Calculated properties

We ran MACE-MPA-0 (machine-learned potential) on cubic BaSi2 (space group P4132) and found that its formation energy from the elements is -0.35 eV per atom. In the lab, BaSi2 (Pnma) shows a formation enthalpy of -36.6 kcal/mol (298 K).